First-principles data

Argon trapped by the copper vacancy in tetragonal copper dialuminide (CuAl2) (No. 140) (Ar coordinated by 11 Al and 3 Cu, one Al atom displaced from its own site onto the Cu sublattice) was studied in DFT (r2SCAN) (remark: rough, from a coarse k-mesh), where its relaxation volume equals 24.2 Å³.
W on In's site in InGaZnO4 (P2/m) (with its cations ordered, in its lowest form at each charge) was studied in DD-r2SCAN (remark: not checked against measurements), where its relaxation volume (charge +2, Fermi level at the valence band top) equals 2.4 Å³ and its relaxation volume (charge +2, Fermi level at the conduction band bottom) equals 9.7 Å³.